Simulation summary

Q: What does HSE06 give for a complex of a substitutional C impurity at the O site and a substitutional Hf impurity at the Ga site (CO–HfGa) in β-Ga2O3 in No. 12 (remark: C_O–Hf_Ga(+5) may not be converged; the host may rearrange around C_O–Hf_Ga(+3); the host may rearrange around C_O–Hf_Ga(+5))?
A: The (+3/+5) charge transition level above the VBM is 1.87 eV and the (+3/+5) charge transition level below the CBM is 2.31 eV.

Q: What does r2SCAN with HSE06 band edges give for a substitutional Sc impurity at the Mg site (ScMg) in cubic Mg3As2 in No. 206 (remark: further charges may be stable)?
A: The (0/+1) charge transition level above the VBM is 1.87 eV and the (0/+1) charge transition level below the CBM is 0.18 eV.